Computed values

DD-PBE0 on HSE06 geometries gives the Y–vacancy complex (Y_Ge–V_O) in hexagonal germanium dioxide (charge 0, spin 1/2, about C1 symmetry, nucleus: Ge with 3 O at 1.77 to 1.82 Å, with the most spin) (remark: this charge is never the stable one; the isotropic part lacks core polarization) an isotropic ⁷³Ge hyperfine coupling a of -722 MHz and an axial ⁷³Ge hyperfine coupling b (A∥ = a + 2b) of -21.7 MHz.
PBEsol on HSE06 geometries gives W on Ge's site in diamond-cubic Ge (Fd-3m) (at the measured lattice, charge -1, spin 1/2, about D2d symmetry, nucleus: Ge with 1 W at 2.45 Å and 3 Ge at 2.45 to 2.46 Å, 2.45 Å from the atom with the most spin, mean of 4 alike) (remark: the isotropic part lacks core polarization) an isotropic ⁷³Ge hyperfine coupling a of 13.5 MHz and an axial ⁷³Ge hyperfine coupling b (A∥ = a + 2b) of 0.26 MHz.
HSE gives the Ge–Zn complex (Ge_Al–Zn_Al) in wurtzite aluminum nitride (No. 186) (charge -1, spin 1/2, about C1 symmetry, nucleus: Ge with 4 N at 1.90 to 2.00 Å, part of the defect and with the most spin) (remark: this charge is never the stable one; the isotropic part lacks core polarization) an isotropic ⁷³Ge hyperfine coupling a of -516 MHz and an axial ⁷³Ge hyperfine coupling b (A∥ = a + 2b) of -9.25 MHz.
PBEsol on HSE06 geometries gives Si-site Cr in zincblende SiGe (an ordered alloy, charge -1, spin 3/2, about C3v symmetry, nucleus: Ge with 3 Si at 2.36 to 2.37 Å and 1 Cr at 2.45 Å, 2.45 Å from the atom with the most spin) (remark: may be spin-contaminated; the isotropic part lacks core polarization) an isotropic ⁷³Ge hyperfine coupling a of 15.0 MHz and an axial ⁷³Ge hyperfine coupling b (A∥ = a + 2b) of 0.54 MHz.
HSE predicts that the Ge–Hf complex (Ge_Zr–Hf_Zr) in monoclinic zirconia (charge -1, spin 1/2, about C1 symmetry, nucleus: Ge with 3 O at 1.84 to 1.87 Å, part of the defect and with the most spin) (remark: this charge is never the stable one; the isotropic part lacks core polarization) has an isotropic ⁷³Ge hyperfine coupling a of -1074 MHz and an axial ⁷³Ge hyperfine coupling b (A∥ = a + 2b) of -15.7 MHz.
PBEsol on HSE06 geometries predicts that Ge on Si's site next to O on C's site in 4H-SiC (P63mc) (4H polytype, charge +1, spin 1/2, on the hexagonal site of C and the quasi-cubic site of Si, about Cs symmetry, nucleus: Ge with 3 C at 1.93 Å, part of the defect and with the most spin) (remark: the isotropic part lacks core polarization) has an isotropic ⁷³Ge hyperfine coupling a of -157 MHz and an axial ⁷³Ge hyperfine coupling b (A∥ = a + 2b) of -22.9 MHz.
r2SCAN on HSE06 geometries predicts that Ge on La's site next to Si on La's site in hexagonal La2O3 (P-3m1) (charge +1, spin 1/2, about C1 symmetry, nucleus: Ge with 3 O at 1.80 to 1.87 Å, part of the defect and with the most spin) (remark: this charge is never the stable one; the isotropic part lacks core polarization) has an isotropic ⁷³Ge hyperfine coupling a of -599 MHz and an axial ⁷³Ge hyperfine coupling b (A∥ = a + 2b) of -18.7 MHz.
PBEsol on HSE06 geometries gives Ge on Ga's site next to Li on Ga's site in wurtzite GaN (P63mc) (charge +1, spin 1, about C1 symmetry, nucleus: Ge with 4 N at 1.83 to 1.90 Å, part of the defect, 3.87 Å from the atom with the most spin) (remark: the isotropic part lacks core polarization) an isotropic ⁷³Ge hyperfine coupling a of 0.56 MHz and an axial ⁷³Ge hyperfine coupling b (A∥ = a + 2b) of -0.04 MHz.